Simulation summary

compound  space group  system  theory  remark  ΔEB(Al 2p) due to final-state effects (vs. the pristine host) [eV]
wurtzite AlN  P63mc  C on N's site next to Sc on Al's site, charge +3, atom: Al with 4 N at 1.81 to 2.34 Å and 1 C at 2.00 Å, 2.0 Å from the defect  r2SCAN ΔSCF  such values missed their lab check, which had only other elements  -0.13